DFT results

[DLPNO-CCSD(T)/CBS//B3LYP-D4 plus ωB97M-V/SMD solvation with no outer waters and a literature proton hydration energy] the aqueous equilibrium [YF3(H2O)4] ⇌ [YF3(OH)(H2O)2]⁻ + H2O + H⁺ (remark: the same calculation in ωB97M-V/SMD missed its lab check; the method's mean absolute error on like measurements is 4.4 log units): acidity constant pK_a at 25 °C = 11.9
[r2SCAN+rVV10 with HSE06 band edges] InSb, C interstitial defect, chemical potentials referenced to the elemental phases (remark: an unsure finite-size correction; a lower state may be missing; not checked against measurements): defect formation enthalpy with the Fermi energy at midgap = 4.67 eV, most stable charge state with the Fermi level at midgap = 1 e
[rev-vdW-DF2] SiClI_ads → SiI_ads + Cl_ads on silicon-terminated Mo3Si(110) (remark: this method missed its lab check): reaction barrier measured from the adsorbed reactant = 0.53 eV
[DFT-r2SCAN] amorphous indium gallium zinc oxide with an atomic ratio of In:Ga:Zn = 1:1:2, O atom (bonded to 3 In and 1 Zn at 1.91 to 2.25 Å), pristine structure from quench run 5 (remark: such values missed their lab check; a learned potential made the glass): ¹⁷O NMR quadrupolar coupling parameter C_Q = -0.81 MHz, electric field gradient asymmetry parameter = 0.54
[harmonic transition-state theory on RPBE//rev-vdW-DF2] the reaction CH* → C* + H* on Si-terminated TiSi(210) (axes b < c < a) (remark: the surface itself rearranges): log10 of the reverse rate constant in s⁻¹ at 300 °C, per site at unit coverages = 8.4
[r2SCAN ΔSCF] HfZrO4 (Pc), interstitial H, polar orthorhombic phase, Hf and Zr in alternate (001) planes, charge +1, atom: O with 1 H at 0.98 Å, 2 Hf at 2.16 to 2.26 Å and 1 Zr at 2.35 Å, 1.0 Å from the defect (remark: such values missed their lab check): ΔEB(O 1s) relative to the same site in the perfect lattice = 2.56 eV, O 1s binding energy minus its site-averaged value in the defect-free lattice = 2.34 eV, initial-state term of ΔEB(O 1s) (defective minus perfect crystal, same site) = 1.85 eV, final-state contribution to the O 1s core-level shift relative to the same site in the perfect crystal = 0.71 eV
[HISS] two H sitting in one O vacancy of amorphous In-Ga-Zn oxide having In:Ga:Zn = 5:1:6, site average (remark: a learned potential made the glass; not checked against measurements; a larger cell would probably lower r2SCAN's barrier at some sites): minimum single-hop activation energy for 2 M–H → M–H + OH (q = 0) = 1.51 eV, lowest activation energy Ea for forming H2 from two metal–hydrogen bonds in one step (charge 0) = 1.71 eV
[HSE06 on r2SCAN geometries] amorphous indium gallium zinc oxide with an atomic ratio of In:Ga:Zn = 3:1:1, In atom (neighbours O at 2.02, 2.11, 2.19 and 2.19 Å; H at 1.91 Å; nearest metal In at 3.04 Å; 1.91 Å from the defect) at interstitial H (charge -1; as H on metal; nearest metals In at 1.9 Å, In at 1.9 Å, Ga at 2.7 Å, Zn at 3.0 Å and Zn at 3.0 Å) (remark: such values missed their lab check, which had only other elements; a learned potential made the glass; usually not the lowest form at this charge; includes a lasting rearrangement of the glass): ¹¹⁵In quadrupole coupling C_Q (eQV_zz/h) = -254 MHz, electric field gradient asymmetry parameter = 0.70
[r2SCAN+rVV10] Si0.5Ge0.5(100)-(2×1), with one H on each dimer atom, reaction Si-H* + ZnEt2 → Si-ZnEt* + C2H6 (ligand exchange on a hydrogen-ended surface), 1.22 nm² cell (remark: not checked against measurements; one random arrangement of the alloy): activation barrier relative to the adsorbed state = 1.30 eV, ETS relative to separated reactants = 0.75 eV, reverse barrier from the adsorbed products = 2.11 eV, overall energy barrier including desorption (largest rise from any state to a later one) = 1.30 eV
[r2SCAN with half a core hole] amorphous In-Ga-Zn oxide (In:Ga:Zn = 4:1:1), O atom (neighbours Ga at 1.82 Å (which has 4 O), Zn at 1.85 Å (4 O), In at 2.22 Å (4 O); 3.37 Å from the defect) at an O vacancy (charge 0; the missing O was bonded to 3 In and 1 Ga; nearest metals Ga at 1.5 Å, In at 1.8 Å, In at 2.3 Å, In at 2.8 Å and In at 3.8 Å), 1 eV broadening, energy scale calibrated to ZnO's measured peak (remark: such values missed their lab check; a learned potential made the glass): O K-edge XANES onset energy at σ = 0.25 Mb = 531.74 eV, center of gravity of the O K-edge absorption from 528 to 548 eV = 539.00 eV, energy position of peak 1 of 3 in the O K-edge X-ray absorption near-edge structure = 535.0 eV, O K-edge photoabsorption peak location (no. 2 of 3) = 536.7 eV, O K-edge XANES peak position (peak 3 of 3) = 546.5 eV
[CCSD(T)//ωB97X-D3(BJ)] gas-phase dissociative electron attachment e⁻ + As(tBu)Cl2 → As(tBu)Cl + Cl⁻ (remark: not checked against measurements): Eth (thermochemical, 0 K) = -0.19 eV
[DFT-r2SCAN] Si (Fd-3m), mode I cleavage on (311), interlayer spacing 0.41 Å at the cleavage plane: traction at a rigid opening displacement of 0.15 Å = 12.5 GPa, traction at a rigid opening displacement of 0.3 Å = 20.6 GPa, traction at a rigid opening displacement of 0.45 Å = 25.6 GPa, traction at a rigid opening displacement of 0.6 Å = 28.3 GPa, traction at a rigid opening displacement of 0.8 Å = 29.3 GPa, traction at a rigid opening displacement of 1.05 Å = 27.8 GPa
[rev-vdW-DF2//r2SCAN+rVV10] bare W(110), reaction HfCp(NMe2)3 → C11H22HfN3* + H* (by C-H scission; HfCp(NMe2)3 = (cyclopentadienyl)tris(dimethylamido)hafnium) at a full inhibitor layer of CF3COOH (bound by CF3COOH → C2OF3* + O* + ½ H2; 3.4 per nm²), less one molecule per cell,, 1.48 nm² cell (remark: not checked against measurements): ETS relative to the separated reactants = -1.25 eV, activation energy from the adsorbed state = -0.03 eV, change in transition-state energy on inhibition, inhibited minus uninhibited, most favourable site on each surface = 1.42 eV
[harmonic transition-state theory on rev-vdW-DF2] surface reaction RhHF5_ads → RhF5_ads + H_ads on single-crystal Rh(111) (remark: this method missed its lab check on barriers): log10 of the forward rate constant in s⁻¹ at 200 °C = 12.7, log10 of the forward rate constant in s⁻¹ at 300 °C = 12.8, log10 of the forward rate constant in s⁻¹ at 400 °C = 12.8, log10 of the reverse rate constant in s⁻¹ at 300 °C, per site at unit coverages = 4.7
[ωB97X-D3(BJ)] gaseous InMe2I, name: iododimethylindium: In Hirshfeld charge = 0.57 e, q_Hirshfeld per Me ligand = -0.16 e, I Hirshfeld charge = -0.26 e
[rev-vdW-DF2] Al adlayer on the Ru(10-15) surface, simulation cell of 1.35 nm² in the surface plane (remark: not checked against measurements): average formation energy per adsorbate with respect to solid Al, 0.7 adsorbates/nm² = -1.88 eV, average formation energy per adsorbate with respect to solid Al, 3.0 adsorbates/nm² = -1.86 eV, average formation energy per adsorbate with respect to solid Al, 5.9 adsorbates/nm² = -1.84 eV, average formation energy per adsorbate with respect to solid Al, 11.8 adsorbates/nm² = -1.56 eV, average formation energy per adsorbate with respect to solid Al, 14.8 adsorbates/nm² = -1.28 eV, average formation energy per adsorbate with respect to solid Al, 17.7 adsorbates/nm² = -1.06 eV